First-principles data

1. La4IrSe2S (space group P2/m), neutral Ir vacancy, 32-atom cell: BLYP mean density of states in a window of roughly ±0.4 eV centred on EF 0.754 states/eV per atom
2. Al₄CuMo (space group I4/mmm), neutral vacancy on the Cu sublattice, 24-atom simulation cell: AM05 mean density of states in a window of roughly ±0.4 eV centred on EF 0.183 states/eV per atom
3. NbS₃Se₅W₃ (space group Cm), neutral vacancy on the W sublattice (site 1 of 3), 24-atom simulation cell: HSE06+D3(BJ) (remark: doubtful: the cell, or its vacuum, may be too small for this result) mean density of states in a window of roughly ±0.4 eV centred on EF 0.243 states/eV per atom
4. Ge₂Nb₂Ta (space group P4/mbm): r2SCAN+SOC mean density of states in a window of roughly ±0.4 eV centred on EF 0.503 states/eV per atom